DFT results

Calculations on an N atom (in C2H6N; bonded to 2 C, and to Al of the surface) of reacted W(NtBu)2(NMe2)2 (split into C10H24N3W (on Al and N) and C2H6N (on Al)) on clean AlN(10-10) (surface coverage 0.59 nm⁻²) with r2SCAN on r2SCAN+rVV10 geometries (remark: other products may be lower) yield a ground-state q_Bader(N) of -1.45 e, a Bader charge on core-ionised N, counting the hole's positive charge of -1.29 e and an adsorbate Bader electron gain in the core-hole state (overstates charge transfer) of 0.16. Calculations on an Al_Ga-Ge_Ga pair in GaN (gallium(III) nitride) (in the q = +1 charge state) with r2SCAN yield a Bader charge on a single N atom at 1.1 Å from the defect centre of -1.78 e, a Bader charge on a single N atom at 2.1 Å from the defect centre of -1.81 e, a q_Bader(N) averaged over 2 atoms 2.5 Å from the defect center of -1.61 e, a q_Bader(Ga) averaged over 2 atoms 2.7 Å from the defect center of 1.62 e, a q_Bader(Ga) averaged over 2 atoms 2.8 Å from the defect center of 1.62 e and a q_Bader(N) averaged over 2 atoms 3.0 Å from the defect center of -1.81 e. Calculations on a surface N atom (bonded to 2 Ta, and to Si of the adsorbate; 0.9 Å above the adsorbate-free surface's top heavy atom) beside reacted SiH3 (split into SiH (on N and Ta) and 2 × H (on Ta)) on structurally distorted (100)-oriented cubic TaN with a bare surface (surface coverage 0.65 nm⁻²) with r2SCAN on r2SCAN+rVV10 geometries (remark: the thin slab distorts; the surface is metastable, as it has a lower form; other products may be lower) yield a ground-state q_Bader(N) of -1.72 e and a Bader charge on core-ionised N, counting the hole's positive charge of -1.44 e. Calculations on a Mg_Si-Ti_Si pair in beta-silicon nitride (in the q = -2 charge state) with r2SCAN yield a Bader charge on a single N atom at 1.0 Å from the defect centre of -1.87 e, a Bader charge on a single N atom at 2.2 Å from the defect centre of -2.12 e, a Bader charge on a single N atom at 2.4 Å from the defect centre of -2.29 e, a Bader charge on a single Si atom at 2.6 Å from the defect centre of 3.09 e, a Bader charge on a single Si atom at 2.7 Å from the defect centre of 3.08 e and a Bader charge on a single N atom at 2.7 Å from the defect centre of -2.08 e.